Relaxed structures from a DFT study of interstitial H near the interface of HfO2 on In-terminated InAs(001)

They can include metastable forms and reference structures, such as a clean host or a free molecule. Learned potentials proposed many of the starting structures, and made any amorphous part.

A periodic cell (As40H3Hf42In48O95, charge -1), relaxed in r2SCAN:
228
Lattice="12.2171 0 0 0 12.2171 0 -0.5656 0.4822 28.2393" pbc="T T T"
O 0.876 0.737 0.038
In 12.04 2.76 0.246
In 5.9 3.259 0.218
In 8.617 6.886 0.411
In 9.291 11.907 0.444
In 2.858 0.108 0.734
In 2.757 6.529 0.764
As 10.667 7.965 1.606
As 1.208 4.633 1.712
As 7.374 4.9 1.708
As 10.368 1.621 1.848
As 7.356 10.793 1.78
As 4.562 1.674 1.928
As 4.53 8.035 1.864
As 1.302 10.687 2.029
In 11.905 6.229 3.213
In 9.028 9.293 3.249
In 2.894 3.245 3.257
In 8.857 3.3 3.278
In 5.973 0.108 3.441
In 11.998 0.132 3.371
In 5.897 6.336 3.369
In 2.9 9.282 3.516
As 1.353 1.711 4.802
As 10.442 4.736 4.831
As 4.346 4.784 4.845
As 1.276 7.677 4.831
As 7.49 7.827 4.845
As 7.45 1.727 4.89
As 10.442 10.843 4.875
As 4.422 10.856 4.981
In 12.033 3.214 6.342
In 12.018 9.283 6.343
In 2.834 0.202 6.401
In 8.958 0.172 6.42
In 5.872 3.242 6.381
In 2.803 6.243 6.424
In 8.945 6.274 6.391
In 5.972 9.309 6.442
As 4.331 1.746 7.931
As 10.535 1.679 7.891
As 7.38 4.784 7.909
As 4.384 7.776 7.894
As 10.48 7.794 7.898
As 1.339 10.818 7.866
As 1.275 4.738 7.954
As 7.475 10.84 7.977
In 8.985 3.253 9.335
In 5.858 0.164 9.398
In 2.868 9.302 9.427
In 11.958 12.246 9.422
In 2.847 3.285 9.515
In 5.828 6.257 9.5
In 12 6.326 9.477
In 9.061 9.336 9.522
As 7.451 1.72 10.802
As 1.259 1.649 10.876
As 10.415 4.795 10.954
As 7.426 7.781 10.979
As 1.318 7.851 10.986
As 4.418 10.799 10.965
As 4.225 4.904 11.102
As 10.748 10.609 11.083
In 9.022 12.25 12.087
In 5.949 3.324 12.267
In 11.928 3.177 12.371
In 2.81 12.351 12.361
In 8.877 6.257 12.574
In 6.007 9.339 12.573
In 2.62 6.513 12.87
In 0.304 8.987 13.209
As 4.486 1.679 13.649
As 10.216 1.676 13.718
As 7.732 10.872 13.881
As 1.195 4.553 14.052
As 7.333 4.646 14.108
H 1.423 7.769 14.11
As 10.427 7.628 14.227
As 4.417 7.987 14.215
As 1.557 11.12 14.302
In 5.997 12.377 15.099
In 3.09 3.166 15.228
In 11.807 0.434 15.309
In 8.525 2.7 15.489
In 11.461 5.539 15.51
In 5.64 6.075 15.493
In 9.322 9.539 15.652
In 3.264 9.739 15.931
O 11.047 10.798 16.037
O 3.923 4.917 16.054
O 10.033 4.119 16.157
O 5.208 10.827 16.232
O 6.689 1.705 16.443
O 2.747 1.719 16.623
O -0.144 2.01 16.786
H 8.22 9.367 16.973
O 9.432 1.67 17.19
O 1.572 9.264 17.309
O 10.916 8.35 17.61
O 11.773 5.36 17.697
O 5.62 6.336 17.655
O 8.426 6.539 17.666
Hf -0.273 10.102 17.721
Hf 10.702 3.215 17.834
O 4.135 9.075 17.814
Hf 1.457 1.696 18.019
Hf 3.864 5.303 18.058
Hf 5.692 10.377 18.177
Hf 5.841 1.826 18.269
O 4.7 3.375 18.302
O 0.788 11.951 18.29
O 2.277 3.927 18.543
Hf 10.236 6.721 18.502
O 7.534 11.406 18.545
O 4.906 12.297 18.494
O 10.125 10.903 18.627
O 2.291 6.55 18.692
Hf 9.085 0.495 18.809
Hf 7.071 6.81 19.006
O 6.906 8.888 19.018
Hf 2.575 8.69 19.068
O 0.11 3.088 19.211
O 9.743 4.591 19.167
O 7.553 2.038 19.267
Hf 0.761 5.163 19.431
O 2.597 1.303 19.679
O 10.026 2.124 19.654
O 0.459 9.624 19.673
Hf 8.645 9.96 19.724
O 2.898 10.6 19.754
O 9.024 7.782 19.87
O 4.356 5.13 20.042
O 11.757 6.862 19.981
O 7.226 5.077 20.087
Hf 3.471 3.235 20.224
O 4.342 7.918 20.177
O 5.334 10.47 20.246
Hf 8.463 3.507 20.327
O 5.046 1.91 20.422
Hf 1.215 11.507 20.389
Hf 4.232 12.138 20.456
O 11.721 12.53 20.577
O 8.991 11.851 20.764
O 2.135 4.918 20.985
Hf 11.534 2.383 21.108
O 1.84 7.871 21.111
O 10.222 9.542 21.242
Hf -0.059 8.421 21.262
O -0.296 4.543 21.392
Hf 3.457 6.521 21.403
O 6.878 7.31 21.474
Hf 5.613 8.914 21.487
O 7.672 9.77 21.698
O 1.226 2.53 21.825
O 2.641 12.179 21.824
O 5.805 12.362 21.893
O 9.719 3.24 21.997
O 6.969 3.296 22.036
O 8.877 5.86 22.046
Hf 8.875 7.963 22.014
Hf 10.571 11.517 22.087
O 0.398 10.461 22.169
O 3.724 2.934 22.272
Hf 6.9 5.315 22.332
O 4.994 5.623 22.506
Hf 5.501 1.977 22.589
O 11.186 1.174 22.715
O 10.856 7.453 22.651
Hf 10.561 5.106 22.809
O 4.224 8.073 22.77
Hf 1.416 4.476 22.879
Hf 7.157 11.419 23.138
Hf 2.316 1.463 23.216
O 5.585 10.122 23.225
O 2.728 5.894 23.311
O 9.036 12.266 23.427
O 0.087 5.648 23.832
Hf 9.834 1.958 23.98
O 8.602 8.067 23.977
O 10.839 10.626 24.047
O 4.082 1.067 24.087
O 6.696 1.074 24.076
O 11.098 3.523 24.129
O 1.017 0.432 24.347
O 1.882 3.171 24.316
O 6.853 5.362 24.346
Hf 4.527 6.156 24.422
Hf 0.725 10.599 24.366
Hf 4.267 9.268 24.547
O 9.829 5.75 24.678
O 0.387 8.594 24.693
O 2.745 10.591 24.706
Hf 10.592 7.84 24.804
O 8.383 3.043 24.877
O 7.754 10.545 24.95
O 5.761 7.828 25.058
O 3.193 7.663 25.252
O 4.135 4.546 25.408
O 10.636 0.964 25.528
Hf 9.605 11.217 25.648
Hf 11.587 4.821 25.715
Hf 7.475 8.598 25.718
Hf 6.999 1.837 25.935
Hf 8.255 4.886 25.883
O 9.707 9.146 26.042
O 5.051 10.448 26.046
Hf 3.912 12.261 25.989
Hf 1.355 7.381 26.098
O 1.377 5.35 26.181
Hf 0.34 1.009 26.292
Hf 2.538 3.676 26.286
O 11.53 6.832 26.251
O 0.221 11.116 26.318
O 2.426 1.452 26.491
O 8.213 0.504 26.634
O 0.268 3.134 26.567
O 8.098 6.771 26.608
O 5.277 1.271 26.682
O 6.906 3.652 26.96
O 10.029 4.349 26.96
H 2.898 6.728 27.409
O 1.018 8.462 27.738
O 6.927 8.913 27.657
O 10.08 11.194 27.662
O 3.496 11.493 27.844
O 3.382 4.077 27.978
In -0.412 10.021 28.169
In 5.175 10.112 28.212

A periodic cell (As40H3Hf42In48O95, charge +1), relaxed in r2SCAN:
228
Lattice="12.2171 0 0 0 12.2171 0 -0.5656 0.4822 28.2393" pbc="T T T"
O 0.869 0.735 0.043
In 12.028 2.754 0.241
In 5.894 3.25 0.202
In 8.611 6.876 0.412
In 9.285 11.893 0.45
In 2.856 0.106 0.726
In 2.758 6.513 0.756
As 10.66 7.955 1.607
As 1.202 4.623 1.704
As 7.364 4.887 1.703
As 10.36 1.611 1.845
As 7.351 10.777 1.784
As 4.56 1.669 1.923
As 4.525 8.023 1.862
As 1.296 10.679 2.016
In 2.887 3.235 3.236
In 11.893 6.211 3.193
In 9.014 9.272 3.24
In 11.99 0.118 3.347
In 8.84 3.282 3.259
In 5.966 0.097 3.426
In 5.888 6.322 3.355
In 2.88 9.264 3.492
As 1.346 1.694 4.786
As 10.429 4.717 4.813
As 4.335 4.772 4.838
As 1.258 7.662 4.823
As 7.476 7.808 4.846
As 7.44 1.712 4.887
As 10.431 10.831 4.861
As 4.406 10.839 4.955
In 12.011 3.188 6.299
In 11.987 9.262 6.311
In 8.947 0.15 6.396
In 2.833 0.186 6.362
In 5.857 3.228 6.357
In 2.792 6.231 6.398
In 8.93 6.239 6.364
In 5.938 9.291 6.409
As 1.337 10.784 7.834
As 4.32 1.722 7.913
As 10.516 1.666 7.878
As 1.262 4.707 7.919
As 7.374 4.755 7.901
As 4.358 7.765 7.894
As 10.468 7.759 7.886
As 7.429 10.835 7.95
In 8.972 3.228 9.332
In -0.169 12.303 9.339
In 11.968 6.248 9.431
In 8.923 9.23 9.43
In 2.867 9.318 9.411
In 5.831 12.371 9.392
In 2.806 3.235 9.463
In 5.848 6.266 9.455
As 7.425 1.707 10.801
As 1.25 1.652 10.91
As 10.551 10.738 10.894
As 4.274 4.822 11.017
As 10.381 4.782 10.959
As 1.355 7.748 10.974
As 7.373 7.761 11.029
As 4.398 10.792 10.977
In 8.873 12.249 12.209
In 5.981 3.314 12.31
In 11.899 3.185 12.378
In 11.76 8.951 12.393
In 2.867 12.405 12.359
In 8.83 6.21 12.595
In 5.948 9.343 12.617
In 2.773 6.308 12.684
As 4.534 1.681 13.692
As 10.185 1.686 13.719
H 0.877 10.259 13.878
As 1.237 4.547 14.022
As 7.742 10.75 13.969
As 7.3 4.675 14.158
As 10.452 7.578 14.224
As 4.256 7.978 14.182
As 1.71 11.404 14.513
In 6.046 12.348 15.13
In 3.119 3.166 15.26
In 11.715 0.509 15.406
In 8.52 2.716 15.525
In 11.535 5.484 15.524
In 5.578 6.129 15.5
In 9.457 9.419 15.838
In 3.287 9.741 16.004
O 11.113 10.795 16.02
O 3.9 4.936 16.062
O 10.045 4.136 16.152
O 5.207 10.81 16.243
O 6.717 1.701 16.45
O 2.746 1.697 16.617
O -0.111 2.084 16.789
H 8.142 9.339 16.947
O 9.487 1.661 17.175
O 1.586 9.256 17.318
O 10.875 8.377 17.53
O 5.619 6.358 17.648
O 11.788 5.371 17.687
O 8.436 6.559 17.652
Hf -0.226 10.138 17.744
O 4.155 9.063 17.84
Hf 10.711 3.244 17.86
Hf 1.474 1.718 18.037
Hf 3.87 5.312 18.079
Hf 5.709 10.383 18.204
Hf 5.85 1.836 18.285
O 4.706 3.381 18.286
O 0.782 11.967 18.273
Hf 10.241 6.734 18.499
O 7.546 11.413 18.542
O 4.92 12.304 18.497
O 2.284 3.93 18.55
O 10.128 10.896 18.597
O 2.298 6.555 18.702
Hf 9.099 0.504 18.814
Hf 7.082 6.818 19.004
O 6.918 8.897 19.035
Hf 2.59 8.687 19.106
O 0.117 3.107 19.218
O 9.754 4.625 19.165
O 7.576 2.055 19.256
Hf 0.773 5.176 19.454
O 10.035 2.149 19.647
O 2.61 1.311 19.685
O 0.466 9.629 19.676
Hf 8.655 9.971 19.738
O 2.897 10.619 19.744
O 9.038 7.789 19.863
O 4.369 5.132 20.05
O 11.769 6.889 19.958
O 7.232 5.087 20.075
Hf 3.482 3.24 20.24
O 4.343 7.926 20.19
Hf 8.47 3.525 20.335
O 5.333 10.474 20.255
O 5.065 1.921 20.416
Hf 1.225 11.514 20.422
Hf 4.241 12.15 20.463
O 11.735 12.544 20.565
O 9.019 11.861 20.743
O 2.147 4.925 20.994
Hf 11.546 2.39 21.116
O 1.846 7.878 21.117
O 10.233 9.547 21.239
Hf -0.056 8.429 21.277
O -0.286 4.562 21.389
Hf 3.469 6.525 21.425
O 6.886 7.315 21.477
Hf 5.624 8.92 21.502
O 7.684 9.782 21.702
O 1.237 2.54 21.828
O 2.65 12.183 21.831
O 5.811 12.37 21.9
O 9.733 3.246 21.995
O 6.983 3.303 22.031
O 8.883 5.859 22.038
Hf 8.88 7.965 22.019
Hf 10.578 11.525 22.095
O 0.407 10.468 22.166
O 3.738 2.931 22.276
Hf 6.907 5.321 22.344
O 5 5.621 22.518
Hf 5.517 1.982 22.601
O 10.862 7.451 22.645
O 11.199 1.175 22.715
Hf 10.566 5.11 22.812
O 4.234 8.073 22.777
Hf 1.42 4.485 22.891
Hf 2.324 1.47 23.23
O 5.589 10.124 23.231
Hf 7.156 11.425 23.165
O 2.736 5.897 23.324
O 9.038 12.277 23.406
O 0.09 5.657 23.837
Hf 9.841 1.962 23.982
O 8.61 8.069 23.977
O 10.844 10.634 24.043
O 4.09 1.072 24.095
O 6.7 1.075 24.09
O 11.112 3.524 24.124
O 1.893 3.176 24.322
O 1.024 0.435 24.352
O 6.858 5.364 24.352
Hf 4.538 6.155 24.439
Hf 0.73 10.602 24.38
Hf 4.271 9.271 24.558
O 9.834 5.748 24.679
O 0.39 8.594 24.688
O 2.749 10.592 24.716
Hf 10.6 7.838 24.808
O 8.39 3.042 24.88
O 7.767 10.548 24.96
O 5.77 7.831 25.063
O 3.203 7.664 25.26
O 4.145 4.548 25.429
O 10.638 0.964 25.529
Hf 11.592 4.822 25.717
Hf 7.483 8.597 25.726
Hf 9.619 11.218 25.661
Hf 7.01 1.839 25.948
Hf 8.264 4.886 25.889
O 9.72 9.145 26.045
O 5.061 10.455 26.049
Hf 3.924 12.268 25.998
Hf 1.36 7.38 26.095
O 1.38 5.349 26.181
Hf 0.342 1.014 26.295
Hf 2.541 3.677 26.297
O 11.535 6.831 26.254
O 0.211 11.115 26.319
O 2.429 1.45 26.503
O 8.221 0.5 26.642
O 0.272 3.133 26.569
O 8.107 6.771 26.61
O 5.283 1.286 26.696
O 6.917 3.655 26.967
O 10.035 4.346 26.964
H 2.904 6.722 27.406
O 1.021 8.456 27.738
O 6.926 8.907 27.663
O 10.08 11.184 27.674
O 3.503 11.491 27.849
O 3.37 4.079 27.998
In -0.414 10.005 28.162
In 5.172 10.105 28.21

A periodic cell (As40H3Hf42In48O95, charge +1), relaxed in r2SCAN:
228
Lattice="12.2171 0 0 0 12.2171 0 -0.5656 0.4822 28.2393" pbc="T T T"
O 0.874 0.735 0.036
In 12.035 2.754 0.242
In 5.895 3.254 0.205
In 8.614 6.874 0.422
In 9.283 11.897 0.452
In 2.853 0.1 0.738
In 2.748 6.519 0.766
As 10.656 7.963 1.611
As 1.192 4.628 1.708
As 7.356 4.894 1.703
As 10.355 1.62 1.839
As 7.346 10.788 1.787
As 4.551 1.676 1.922
As 4.517 8.032 1.86
As 1.283 10.684 2.019
In 2.877 3.238 3.24
In 11.885 6.22 3.199
In 9.007 9.282 3.244
In 11.979 0.13 3.35
In 8.835 3.29 3.256
In 5.952 0.105 3.429
In 5.879 6.331 3.353
In 2.873 9.274 3.492
As 1.327 1.709 4.791
As 10.413 4.731 4.81
As 4.321 4.785 4.83
As 1.245 7.68 4.819
As 7.462 7.82 4.841
As 7.425 1.727 4.877
As 10.421 10.844 4.859
As 4.386 10.851 4.957
In 5.843 3.244 6.348
In 11.997 3.214 6.306
In 11.979 9.281 6.316
In 2.801 0.188 6.367
In 8.931 0.166 6.385
In 2.778 6.248 6.388
In 8.914 6.253 6.364
In 5.923 9.302 6.405
As 4.292 1.743 7.891
As 10.487 1.691 7.865
As 1.227 4.762 7.914
As 7.353 4.77 7.898
As 4.344 7.773 7.888
As 10.447 7.779 7.875
As 1.31 10.799 7.855
As 7.419 10.847 7.932
In 5.815 0.17 9.349
In 8.947 3.245 9.334
In 11.975 12.309 9.343
In 2.778 3.276 9.42
In 2.835 9.296 9.416
In 8.918 9.254 9.426
In 5.826 6.277 9.457
In 11.944 6.306 9.455
As 1.217 1.697 10.848
As 7.382 1.718 10.784
As 10.516 10.735 10.902
As 4.392 10.803 10.93
As 4.248 4.823 11.013
As 10.363 4.803 10.951
As 1.279 7.822 11.006
As 7.361 7.775 11.017
In 8.825 12.248 12.182
In 5.931 3.289 12.317
In 2.837 12.425 12.261
In 11.879 3.197 12.36
In 2.68 6.293 12.622
In 8.852 6.263 12.591
In -0.227 9.294 12.603
In 5.969 9.404 12.575
As 4.463 1.646 13.7
As 10.079 1.754 13.672
As 1.07 11.312 13.865
As 1.196 4.551 14.032
As 7.727 10.762 13.997
As 7.289 4.685 14.126
As 4.273 7.934 14.092
As 10.519 7.626 14.163
H 1.939 10.581 14.895
In 5.984 12.319 15.137
In 3.073 3.168 15.256
In 11.506 0.548 15.406
In 8.471 2.736 15.528
In 11.484 5.519 15.514
In 5.572 6.094 15.483
In 9.491 9.335 15.853
O 3.884 4.931 16.066
In 3.429 9.444 16.061
O 11.104 10.801 16.054
O 10.029 4.129 16.156
O 5.135 10.77 16.268
O 6.693 1.686 16.44
O 2.769 1.709 16.639
O -0.11 2.057 16.778
H 8.176 9.357 16.963
O 9.503 1.627 17.143
O 1.667 9.296 17.287
O 10.92 8.364 17.537
O 5.639 6.339 17.635
O 8.461 6.566 17.645
O 11.791 5.36 17.684
Hf -0.193 10.141 17.74
Hf 10.717 3.236 17.848
O 4.233 8.959 17.92
Hf 1.477 1.699 18.033
Hf 3.879 5.31 18.082
Hf 5.728 10.373 18.234
Hf 5.851 1.835 18.283
O 4.717 3.387 18.297
O 0.8 11.95 18.277
Hf 10.263 6.724 18.506
O 7.563 11.392 18.536
O 4.944 12.295 18.507
O 2.295 3.932 18.556
O 10.158 10.885 18.606
O 2.305 6.56 18.697
Hf 9.113 0.488 18.802
Hf 7.101 6.81 18.991
O 6.941 8.886 19.046
O 7.588 2.049 19.233
O 0.126 3.096 19.203
O 9.763 4.615 19.161
Hf 2.614 8.67 19.154
Hf 0.783 5.165 19.449
O 10.045 2.137 19.63
O 2.621 1.305 19.682
O 0.503 9.604 19.664
Hf 8.681 9.959 19.742
O 2.923 10.613 19.741
O 9.056 7.777 19.868
O 11.786 6.881 19.962
O 4.375 5.135 20.056
O 7.246 5.085 20.07
Hf 3.49 3.236 20.24
O 4.343 7.925 20.235
Hf 8.476 3.516 20.326
O 5.35 10.465 20.269
O 5.075 1.917 20.417
Hf 1.242 11.502 20.423
Hf 4.256 12.148 20.469
O 11.757 12.537 20.562
O 9.035 11.855 20.733
O 2.153 4.924 20.997
Hf 11.556 2.383 21.107
O 1.861 7.873 21.13
O 10.25 9.541 21.236
Hf -0.047 8.423 21.283
O -0.279 4.551 21.38
Hf 3.483 6.507 21.451
O 6.896 7.308 21.493
Hf 5.64 8.911 21.528
O 7.699 9.778 21.71
O 1.246 2.533 21.823
O 2.663 12.174 21.829
O 5.821 12.367 21.905
O 9.741 3.238 21.983
O 6.995 3.296 22.026
O 8.893 5.854 22.039
Hf 8.89 7.959 22.026
Hf 10.589 11.523 22.093
O 0.42 10.457 22.158
O 3.746 2.926 22.274
Hf 6.92 5.312 22.35
O 5.011 5.598 22.529
Hf 5.525 1.978 22.605
O 10.873 7.446 22.644
O 11.205 1.173 22.707
Hf 10.576 5.102 22.808
O 4.258 8.051 22.808
Hf 1.427 4.476 22.892
Hf 2.333 1.464 23.23
O 5.597 10.12 23.243
Hf 7.165 11.423 23.178
O 2.745 5.885 23.336
O 9.044 12.276 23.394
O 0.097 5.651 23.83
Hf 9.844 1.958 23.976
O 8.622 8.066 23.982
O 10.852 10.634 24.036
O 4.1 1.067 24.092
O 6.71 1.074 24.093
O 11.119 3.518 24.117
O 1.029 0.427 24.345
O 1.898 3.168 24.319
O 6.867 5.365 24.355
Hf 4.558 6.151 24.449
Hf 0.736 10.596 24.386
Hf 4.282 9.265 24.578
O 9.843 5.742 24.675
O 0.399 8.587 24.687
O 2.755 10.585 24.724
Hf 10.61 7.832 24.812
O 8.397 3.042 24.877
O 7.782 10.547 24.966
O 5.784 7.828 25.083
O 3.216 7.656 25.275
O 4.158 4.54 25.432
O 10.644 0.963 25.521
Hf 11.6 4.816 25.713
Hf 7.498 8.596 25.739
Hf 9.635 11.218 25.666
Hf 8.277 4.884 25.895
Hf 7.018 1.843 25.952
O 9.739 9.145 26.047
Hf 3.93 12.267 26.005
Hf 1.369 7.375 26.1
O 5.07 10.456 26.059
O 1.388 5.344 26.173
Hf 0.349 1.015 26.292
Hf 2.55 3.674 26.296
O 11.543 6.823 26.255
O 0.203 11.113 26.314
O 2.434 1.45 26.491
O 8.23 0.503 26.639
O 0.277 3.13 26.566
O 8.125 6.771 26.615
O 5.29 1.287 26.696
O 6.927 3.657 26.97
O 10.043 4.343 26.96
H 2.891 6.716 27.415
O 1.019 8.459 27.736
O 6.937 8.909 27.67
O 10.081 11.187 27.678
O 3.503 11.495 27.851
O 3.371 4.081 27.996
In -0.419 10.002 28.168
In 5.177 10.106 28.22

A periodic cell (As40H3Hf42In48O95, charge +1), relaxed in r2SCAN:
228
Lattice="12.2171 0 0 0 12.2171 0 -0.5656 0.4822 28.2393" pbc="T T T"
O 0.883 0.734 0.051
In 5.889 3.257 0.217
In 12.043 2.754 0.254
In 8.616 6.878 0.407
In 9.287 11.894 0.45
In 2.858 0.096 0.745
In 2.768 6.505 0.747
As 10.668 7.951 1.603
As 1.218 4.62 1.709
As 7.38 4.886 1.703
As 10.37 1.606 1.845
As 7.357 10.772 1.781
As 4.568 1.663 1.927
As 4.537 8.013 1.853
As 1.304 10.67 2.032
In 2.9 3.228 3.247
In 11.912 6.214 3.196
In 9.03 9.275 3.241
In 8.86 3.283 3.261
In 5.984 0.096 3.429
In 12.003 0.122 3.357
In 5.908 6.325 3.356
In 2.906 9.253 3.495
As 1.362 1.69 4.799
As 10.455 4.713 4.812
As 4.356 4.771 4.833
As 1.283 7.657 4.824
As 7.501 7.806 4.847
As 7.467 1.706 4.884
As 10.453 10.825 4.863
As 4.436 10.824 4.957
In 5.885 3.229 6.345
In 12.038 3.198 6.319
In 12.026 9.268 6.315
In 8.976 0.149 6.401
In 2.845 0.155 6.359
In 2.815 6.223 6.402
In 8.966 6.243 6.363
In 5.984 9.296 6.423
As 4.355 1.696 7.874
As 10.549 1.658 7.884
As 1.279 4.727 7.939
As 7.413 4.747 7.888
As 4.391 7.762 7.885
As 10.513 7.756 7.88
As 1.359 10.775 7.861
As 7.499 10.817 7.971
In 9.006 3.227 9.331
In 2.823 3.187 9.41
In 5.894 6.268 9.431
In 2.883 9.269 9.427
In -0.178 12.275 9.376
In 5.881 12.371 9.361
In 12.005 6.294 9.477
In 9.038 9.239 9.469
As 7.471 1.685 10.795
As 1.276 1.642 10.902
As 4.329 4.751 10.93
As 4.413 10.816 10.931
As 10.421 4.779 10.956
As 1.341 7.807 11.043
As 7.437 7.757 11.004
As 10.667 10.678 10.99
In 8.957 12.236 12.182
In 6.006 3.275 12.289
In 11.929 3.173 12.375
In 2.862 12.371 12.367
In 2.759 6.17 12.527
In 6.053 9.444 12.496
In 8.934 6.262 12.591
In -0.029 9.296 12.775
As 4.511 1.681 13.681
As 10.225 1.674 13.724
As 4.521 7.694 13.893
As 1.24 4.541 14.037
As 7.764 10.787 13.971
As 7.377 4.643 14.104
As 10.568 7.632 14.189
As 1.495 11.092 14.221
H 3.534 8.456 14.773
In 6.048 12.381 15.102
In 11.781 0.444 15.347
In 3.096 3.138 15.27
In 8.54 2.698 15.505
In 11.52 5.522 15.523
In 5.673 5.978 15.545
In 9.44 9.361 15.807
O 10.058 4.132 16.141
O 3.913 4.906 16.064
O 11.058 10.801 16.055
In 3.087 10.207 16.193
O 5.125 10.887 16.225
O 6.698 1.715 16.45
O 2.728 1.657 16.625
O -0.138 2.032 16.782
H 8.127 9.343 16.928
O 9.443 1.678 17.193
O 1.518 9.308 17.346
O 5.597 6.362 17.647
O 10.84 8.375 17.559
O 11.772 5.378 17.692
O 8.404 6.548 17.659
Hf 10.699 3.232 17.844
O 4.076 9.146 17.791
Hf -0.318 10.148 17.78
Hf 1.443 1.704 18.04
Hf 3.833 5.32 18.073
Hf 5.687 10.389 18.198
Hf 5.828 1.837 18.28
O 4.685 3.384 18.291
O 0.775 11.959 18.283
O 2.262 3.939 18.539
Hf 10.211 6.719 18.508
O 7.516 11.415 18.535
O 4.887 12.307 18.493
O 10.093 10.906 18.634
O 2.265 6.569 18.688
Hf 9.063 0.516 18.826
Hf 7.057 6.816 19.017
O 6.879 8.898 19.027
Hf 2.548 8.692 19.107
O 0.099 3.098 19.212
O 9.736 4.614 19.156
O 7.547 2.048 19.269
Hf 0.744 5.173 19.451
O 2.594 1.325 19.688
O 10.015 2.145 19.653
O 0.439 9.625 19.698
Hf 8.614 9.972 19.75
O 2.869 10.622 19.75
O 9 7.788 19.861
O 4.348 5.149 20.035
O 11.737 6.884 19.969
O 7.212 5.08 20.072
Hf 3.466 3.242 20.231
O 4.309 7.94 20.163
O 5.312 10.481 20.236
Hf 8.453 3.522 20.336
O 5.045 1.921 20.415
Hf 1.197 11.504 20.444
Hf 4.214 12.156 20.464
O 11.708 12.534 20.567
O 8.975 11.862 20.761
O 2.129 4.923 20.985
Hf 11.523 2.387 21.118
O 1.822 7.872 21.115
O 10.203 9.542 21.245
Hf -0.081 8.422 21.29
O -0.306 4.559 21.384
Hf 3.45 6.528 21.416
O 6.855 7.311 21.463
Hf 5.599 8.923 21.489
O 7.653 9.774 21.697
O 1.21 2.536 21.834
O 2.627 12.183 21.834
O 5.784 12.368 21.898
O 9.714 3.247 21.996
O 6.962 3.301 22.032
O 8.861 5.856 22.032
Hf 8.855 7.959 22.02
Hf 10.548 11.522 22.103
O 0.382 10.463 22.177
O 3.715 2.933 22.268
Hf 6.886 5.315 22.346
O 4.978 5.617 22.509
Hf 5.493 1.981 22.6
O 10.834 7.447 22.65
O 11.172 1.171 22.713
Hf 10.546 5.107 22.812
O 4.214 8.074 22.759
Hf 1.402 4.484 22.885
Hf 2.302 1.473 23.236
O 5.566 10.123 23.218
Hf 7.133 11.429 23.165
O 2.715 5.9 23.311
O 9.018 12.273 23.422
O 0.072 5.654 23.832
Hf 9.831 1.957 23.997
O 8.582 8.064 23.974
O 4.073 1.074 24.089
O 6.679 1.072 24.087
O 11.096 3.521 24.123
O 10.825 10.635 24.051
O 1.874 3.182 24.32
O 6.837 5.359 24.349
O 1 0.434 24.351
Hf 4.515 6.152 24.43
Hf 0.712 10.6 24.389
Hf 4.253 9.269 24.55
O 9.814 5.744 24.675
O 0.365 8.591 24.688
O 2.733 10.594 24.709
Hf 10.575 7.834 24.812
O 8.371 3.038 24.877
O 7.739 10.544 24.955
O 5.746 7.826 25.054
O 3.178 7.663 25.243
O 4.124 4.545 25.417
O 10.628 0.958 25.537
Hf 11.574 4.817 25.718
Hf 7.457 8.594 25.723
Hf 9.593 11.213 25.662
Hf 6.993 1.834 25.948
Hf 8.248 4.88 25.892
O 9.689 9.141 26.042
O 5.044 10.444 26.043
Hf 3.906 12.261 25.995
Hf 1.342 7.377 26.093
O 1.362 5.346 26.183
Hf 0.335 1.007 26.305
Hf 2.528 3.675 26.297
O 11.515 6.828 26.254
O 0.217 11.111 26.329
O 2.419 1.451 26.486
O 8.207 0.496 26.641
O 0.256 3.129 26.571
O 8.089 6.769 26.604
O 5.27 1.271 26.69
O 6.9 3.649 26.966
O 10.016 4.346 26.96
H 2.899 6.723 27.388
O 1.015 8.451 27.737
O 6.917 8.904 27.661
O 10.079 11.182 27.669
O 3.493 11.489 27.846
O 3.369 4.078 27.99
In -0.412 10.007 28.175
In 5.167 10.104 28.21
